Calculated properties

rutile GeO₂ (space group P4₂/mnm, #136), vacancy–Si defect pair (V_Ge–Si_Ge), charge -3, spin 1/2, about C1 symmetry, nucleus: Ge with 6 O at 1.88 to 1.93 Å, 3.16 Å from the atom with the most spin
functional: r2SCAN on HSE06 geometries
remark: the isotropic part lacks core polarization
isotropic hyperfine coupling A_iso of the ⁷³Ge nucleus: 2.53 MHz
⁷³Ge anisotropic hf coupling A_aniso (A∥ = A_iso + 2A_aniso): -0.10 MHz